formula, symmetry, system, method, result
BaHgO2, P63/mmc, -, r²SCAN, lowest optical-branch frequency at the BZ center (negative for an imaginary mode) 18.52 cm-1; average high-frequency dielectric constant 3.424; zero-frequency electronic refractive index (directional average) 1.850
In5AlAs2Sb4, P3m1, +2% biaxial strain in the (0001) plane, MACE-MPA-0 (machine-learned potential), lowest optical-branch frequency at the BZ center (negative for an imaginary mode) 22.54 cm-1
PtTa5, Cmmm, -, HSE, lowest optical-branch frequency at the BZ center (negative for an imaginary mode) 102.4 cm-1
CoNiTa4, I422, -, HSE, lowest optical-branch frequency at the BZ center (negative for an imaginary mode) -36.48 cm-1